Simulation summary

An ordered monolayer of the phosphonic acid C8H19O3P (R-PO(OH)2 → RPO3H* + ½ H2, R = octyl) on adsorbate-free TiC(100) was studied in optB88-vdW on rev-vdW-DF2 geometries (remark: this kind of calculation missed its lab check), where its coverage Γ of lowest E per molecule (tested at 3.06, 3.57 and 4.29) equals 3.57 molecules/nm².